Computed values

NbAu2Ag in R3m
functional: MACE-MPA-0 (machine-learned potential)
formation energy from the elements: -0.02 eV per atom

Al1 Au1 Sc1 Zn1, thin film exposing the (110) face, roughly 9 Å in thickness, outermost Zn sites occupied by Hg
functional: r2SCAN
work function φ: 4.25 eV

Ni1 Sn1 Y1 in #157
functional: PBEsol
average DOS within approximately ±0.4 eV of the Fermi level: 0.440 states/eV per atom

F2 La2 O1 Se1 in #166, selenium-site iodine (I(Se)), 1/6 substitution
functional: r2SCAN
lattice parameter along the a axis: 4.162 Å
c-axis length: 45.32 Å
mean distance between the dopant and its 13 nearest neighbours: 3.407 Å
volumetric strain based on volume per atom: 1.955 %

Al4 Au1 Ba2 Ga3 in #115, barium-site strontium (Sr(Ba)), 1/8 substitution
functional: PBEsol
average DOS within approximately ±0.4 eV of the Fermi level: 0.336 states/eV per atom

Ir3 Mg1 Nb2 in #123, neutral iridium on the magnesium site (Ir(Mg)), 24-atom supercell, referenced to the pure elements
functional: HSE06
remark: doubtful: it includes the strain energy of another functional's geometry
energy of formation: 2.45 eV

Al4CO4 (aluminum tetraoxycarbide) in #36, aluminum-site lead (Pb(Al)) (site 3 of 3), 12.5% Pb doping
functional: HSE06
lattice parameter along the a axis: 5.879 Å
cell length b: 8.566 Å
c-axis length: 9.395 Å
mean distance between the dopant and its 4 nearest neighbours: 2.297 Å
volumetric strain based on volume per atom: 5.863 %

As3 Cs2 Mg2 P3 Zn6 in #5
functional: HSE06
remark: doubtful: it includes the strain energy of another functional's geometry
energy of mixing ΔE_mix (reference states: CsMgZn3As3 and CsMgZn3P3, both in space group Pmm2): 2.712 meV atom⁻¹